Simulation summary

| Formula | Case | Method | Remark | Reacting O···H separation at the transition state [Å] | Reacting H···Ru separation at the transition state [Å] | Reacting O···Ru separation at the transition state [Å] |
|---|---|---|---|---|---|---|
| Ru (0001), bare | reaction Si(OH)(OtBu)3 → C12H27O4Si* + H* (by O-H scission; Si(OH)(OtBu)3 = tris(tert-butoxy)(hydroxy)silane) at a full inhibitor layer of aniline (bound by aniline → C6H6N* + ½ H2; 1.9 per nm²), less one molecule per cell,, 1.57 nm² supercell | r2SCAN+rVV10 | an unconfirmed saddle | 1.22 | 2.75 | 3.72 |